First-principles data

According to DFT (r2SCAN), an O atom (bonded to 1 In, 2 Ga and 1 Zn; 3.63 Å from the defect) at interstitial H (charge -1; as a hydroxyl; nearest metals Ga at 2.5 Å, Ga at 2.7 Å, In at 2.8 Å, Ga at 3.2 Å and Zn at 3.2 Å) in a-InGaZnO4 (remark: such values missed their lab check; a learned potential made the glass; it may ionize in a larger cell; metals trap two of the electrons, and in HSE06 such forms are almost never as stable as charge +1; includes a lasting rearrangement of the glass) has a quadrupole coupling C_Q of ¹⁷O of -2.35 MHz and a field-gradient asymmetry η of 0.26.
According to HSE06 on r2SCAN geometries, an O atom (bonded to 2 In and 1 Ga at 1.85 to 2.13 Å) in amorphous multicomponent oxide with In, Ga and Zn cations in a mole ratio of 2:1:1 (pristine structure from quench run 2) (remark: such values missed their lab check; a learned potential made the glass) has a quadrupole coupling C_Q of ¹⁷O of 3.74 MHz.
At the LAK on r2SCAN geometries level, an O atom (neighbours Ga at 1.81 Å (which has 4 O), Zn at 1.92 Å (4 O), In at 2.11 Å (5 O); 2.8 Å from the defect) at an O vacancy (charge 0; the missing O was bonded to 2 In, 1 Ga and 1 Zn; nearest metals Ga at 1.8 Å, In at 2.1 Å, In at 2.1 Å, Zn at 2.5 Å and Ga at 3.5 Å) in amorphous multicomponent oxide with In, Ga and Zn cations in a mole ratio of 5:1:3 (remark: such values missed their lab check; a learned potential made the glass) shows a quadrupole coupling C_Q of ¹⁷O of 4.01 MHz and a field-gradient asymmetry η of 0.24.
At the LAK on r2SCAN geometries level, an O atom (bonded to 1 Ga and 3 Zn; 3.38 Å from the defect) at interstitial H (charge -1; as a hydroxyl; nearest metals Ga at 2.3 Å, Zn at 2.3 Å, Zn at 2.4 Å, Zn at 2.6 Å and Zn at 2.7 Å) in non-crystalline Ga-Zn oxide of metal composition Ga:Zn = 1:2 (remark: such values missed their lab check; a learned potential made the glass; metals trap two of the electrons, and in HSE06 such forms are almost never as stable as charge +1; includes a lasting rearrangement of the glass) shows a quadrupole coupling C_Q of ¹⁷O of 1.89 MHz.
According to DFT (r2SCAN), an O atom (bonded to 4 Zn at 1.95 to 2.10 Å) in amorphous In-Ga-Zn oxide (In:Ga:Zn = 5:1:6) (defect-free, quenched sample 3) (remark: such values missed their lab check; a learned potential made the glass) has a quadrupole coupling C_Q of ¹⁷O of 1.37 MHz and a field-gradient asymmetry η of 0.54.
At the HSE06 on r2SCAN geometries level, an O atom (bonded to 1 In and 3 Zn; 3.02 Å from the defect) at interstitial H (charge -1; as a hydroxyl; nearest metals Zn at 2.5 Å, In at 2.6 Å, Zn at 2.6 Å, Zn at 2.9 Å and Zn at 3.0 Å) in amorphous multicomponent oxide with In, Ga and Zn cations in a mole ratio of 1:1:2 (remark: such values missed their lab check; a learned potential made the glass; it may ionize in a larger cell; metals trap two of the electrons, and in HSE06 such forms are almost never as stable as charge +1; includes a lasting rearrangement of the glass) shows a quadrupole coupling C_Q of ¹⁷O of -5.30 MHz.
According to HSE06 on r2SCAN geometries, an O atom (bonded to 1 In, 1 Ga and 2 Zn; 3.97 Å from the defect) at interstitial H (charge +1; as a hydroxyl; nearest metals Ga at 2.5 Å, Zn at 2.5 Å, Zn at 2.5 Å, Zn at 2.6 Å and Zn at 2.9 Å) in amorphous In-Ga-Zn oxide (In:Ga:Zn = 1:1:4) (remark: such values missed their lab check; a learned potential made the glass) has a quadrupole coupling C_Q of ¹⁷O of -2.54 MHz.
At the HSE06 on r2SCAN geometries level, an O atom (neighbours Ga at 1.90 Å (which has 3 O), Ga at 2.14 Å (4 O), In at 2.19 Å (6 O), In at 2.37 Å (6 O); 2.61 Å from the defect) at an O vacancy (charge 0; the missing O was bonded to 1 In and 2 Ga; nearest metals Ga at 1.6 Å, Ga at 1.9 Å, In at 2.0 Å, Ga at 3.2 Å and In at 3.2 Å) in non-crystalline In-Ga oxide of metal composition In:Ga = 3:1 (remark: such values missed their lab check; a learned potential made the glass) shows a quadrupole coupling C_Q of ¹⁷O of -2.65 MHz and a field-gradient asymmetry η of 0.18.
According to HSE06 on r2SCAN geometries, an O atom (bonded to 3 Ga; 2.72 Å from the defect) at an O vacancy (charge 0; the missing O was bonded to 3 Ga; nearest metals Ga at 1.1 Å, Ga at 1.7 Å, Ga at 2.6 Å, Ga at 3.1 Å and Ga at 3.5 Å) in a-Ga2O3 (remark: such values missed their lab check; a learned potential made the glass) has a quadrupole coupling C_Q of ¹⁷O of 6.82 MHz.
At the LAK on r2SCAN geometries level, an O atom (bonded to 3 In and 1 Zn; 3.51 Å from the defect) at interstitial H (charge -1; as a hydroxyl; nearest metals Zn at 2.7 Å, In at 2.7 Å, In at 2.8 Å, Zn at 2.8 Å and In at 3.0 Å) in amorphous In-Zn oxide (In:Zn = 1:1) (remark: such values missed their lab check; a learned potential made the glass; it may ionize in a larger cell; metals trap two of the electrons, and in HSE06 such forms are almost never as stable as charge +1; includes a lasting rearrangement of the glass) shows a quadrupole coupling C_Q of ¹⁷O of 2.12 MHz.
At the LAK on r2SCAN geometries level, an O atom (bonded to 3 Ga; 2.57 Å from the defect) at an O vacancy holding two H (charge 0; as two H on metals; the missing O was bonded to 2 Ga and 1 Zn; nearest metals Ga at 1.9 Å, Ga at 2.0 Å, Zn at 2.2 Å, Ga at 3.1 Å and Ga at 3.2 Å) in amorphous multicomponent oxide with In, Ga and Zn cations in a mole ratio of 1:3:2 (remark: such values missed their lab check; a learned potential made the glass) shows a quadrupole coupling C_Q of ¹⁷O of 5.04 MHz.
At the LAK on r2SCAN geometries level, an O atom (bonded to 2 In, 1 Ga and 1 Zn; 2.91 Å from the defect) at an O vacancy holding two H (charge +2; as one H on metal and a hydroxyl; the missing O was bonded to 1 Ga and 3 Zn; nearest metals Zn at 1.8 Å, Zn at 1.9 Å, Zn at 2.1 Å, Ga at 2.4 Å and In at 3.4 Å) in amorphous multicomponent oxide with In, Ga and Zn cations in a mole ratio of 1:2:1 (remark: such values missed their lab check; a learned potential made the glass) shows a quadrupole coupling C_Q of ¹⁷O of 2.44 MHz.